formula  system  method  mean In-O bond length [Å]  mean In-N bond length [Å]  shortest intermolecular C-H contact [Å]  shortest intermolecular H-H contact [Å]  shortest intermolecular O-H contact [Å]  shortest intermolecular In-C contact [Å]
solid In(C9H16NO2)3 (C9H16NO2 has SMILES CCOCCN=C(C)C=C(C)[O-])  hypothetical molecular crystal built by substitution into the Ga analogue's structure, P21/c, 4 f.u. per primitive cell  rev-vdW-DF2  2.177  2.241  2.64  2.20  2.55  4.38